Calculated properties

TASK gives FeGa4Al (I4/mcm) an electronic density of states near the Fermi level (within about 0.4 eV) of 0.363 states/eV per atom, a spin polarisation in the vicinity of the Fermi level of -38.06 % and a largest single-site spin moment (m_max) of 1.836 μ_B.
PET-MAD-S 1.6 (machine-learned potential) predicts that Hf2ZrTi3Sn3 (Amm2) has a ΔEf of -0.40 eV per atom.